Calculated properties

Zr2CoGa8 (P4/mmm, tetragonal), (101) surface plane, treated as non-magnetic
functional: r²SCAN
surface energy: 1.21 J/m²

PuBr3-type DyCl3
functional: HSE
remark: 4f levels left out
theoretical band gap: 4.80 eV

Mg2SnSiN4 (I-42m, tetragonal)
functional: r²SCAN
lattice thermal conductivity along a at 300 K by the Boltzmann equation in r2SCAN: 53.08 W/(m K)
lattice thermal conductivity along b at 300 K by the Boltzmann equation in r2SCAN: 53.08 W/(m K)
lattice thermal conductivity along c at 300 K by the Boltzmann equation in r2SCAN: 41.86 W/(m K)
free path beyond which half of the heat is carried at 300 K by the Boltzmann equation in r2SCAN: 213.5 nm
mean lattice thermal conductivity with one isotope of each element at 300 K by the Boltzmann equation in r2SCAN: 55.24 W/(m K)
share of the heat-carrying phonons' scattering that is by four-phonon collisions at 300 K by the Boltzmann equation in r2SCAN: 1.6 %

Ca7Tl2AlO2 (Amm2, orthorhombic)
functional: vdW-DF-cx
density: 4.58 g/cm³
energy above competing phases: 15 meV/atom
states at Fermi level: 0.34 per eV per atom

PbTi2O6 (C2/m, monoclinic)
functional: DD-RSH-CAM with spin-orbit coupling
theoretical band gap: 2.84 eV

monoclinic double perovskite Sr2YNbO6, gap: HSE06, wavelength: 589, thickness: 500
functional: an independent-particle absorption spectrum (r²SCAN, shifted to HSE06's gap)
theoretical height of the onset of absorption above the band gap: 0.20 eV
refractive index at 589 nm: 2.05
birefringence at 589 nm: 0.011

Y3Mg2Ru (P4/mmm, tetragonal), spin-orbit: if heavy
functional: r²SCAN
resistivity at 300 K of a square wire 8 nm wide in r2SCAN, with any correction for spin-orbit coupling: 43.7 μΩ cm

ZrSnTe4 (Cmc21, orthorhombic)
functional: r²SCAN+rVV10
lattice thermal conductivity along a at 300 K by the Boltzmann equation in r2SCAN: 5.95 W/(m K)
lattice thermal conductivity along b at 300 K by the Boltzmann equation in r2SCAN: 0.83 W/(m K)
lattice thermal conductivity along c at 300 K by the Boltzmann equation in r2SCAN: 2.00 W/(m K)
free path beyond which half of the heat is carried at 300 K by the Boltzmann equation in r2SCAN: 45.8 nm
share of the heat-carrying phonons' scattering that is by four-phonon collisions at 300 K by the Boltzmann equation in r2SCAN: 5.5 %
lattice thermal conductivity in its best direction at 300 K by the Boltzmann equation in r2SCAN: 5.95 W/(m K)